Computed values

According to r2SCAN+rVV10, Ti<sub>2</sub>V<sub>2</sub>C<sub>3</sub> (space group R-3m, no. 166) has an E<sub>form</sub> of -0.83 eV/atom.
According to DFT (r2SCAN), Zr<sub>4</sub>NbC<sub>5</sub> (space group C2/m, no. 12) has an E<sub>form</sub> of -0.94 eV/atom.
According to r2SCAN+rVV10, Ba<sub>3</sub>Ca<sub>4</sub>Sn<sub>4</sub> (space group Immm, no. 71) has an E<sub>form</sub> of -0.82 eV/atom.
According to DFT (r2SCAN), Ir<sub>2</sub>GaSn<sub>2</sub> (space group P6<sub>3</sub>/mmc, no. 194) has an E<sub>form</sub> of -0.18 eV/atom.